| compound | symmetry | theory | bulk elastic modulus [GPa] |
|---|---|---|---|
| Ga1 Hf1 Pd2 | Fm-3m, cubic | r²SCAN | 169 |
| C16H26N2O7 | P1, triclinic | r2SCAN+rVV10 | 16 |
| ScWFe | Imma | r²SCAN | 142 |
| Cr1 Mn4 Ta5 | P4/mmm, tetragonal | r²SCAN | 242 |
| B2 Fe1 | P63/mmc, hexagonal | r²SCAN | 263 |
| Nb4W3Mo4 | C2/m | r²SCAN | 249 |
| Ag6 F12 Rh1 | R-3, rhombohedral | r²SCAN | 65 |
| Bi3 Cl5 O10 Te4 | C2/m, monoclinic | r2SCAN+rVV10 | 50 |
| ordered LaMg1.5Zn1.5 | R3m, rhombohedral | r²SCAN | 51 |
| C2H8Cl3CuN | P-1 | r2SCAN+rVV10 | 15 |
| Ag3 Pd1 | I4/mmm, tetragonal | r²SCAN | 121 |
| B2 LuAu | - | r²SCAN | 107 |